formula; method; remark; energy of adsorption from the free atom (negative for stable adsorption) [eV]
a single W adatom on Cu(100) with Zn in a quarter of its top layer; r2SCAN+rVV10; "this method missed its lab check on metal adatoms; the adatom is metastable, as it's lower once it enters or rearranges the surface; functionals disagree on its spin; the added element's arrangement is assumed"; -3.390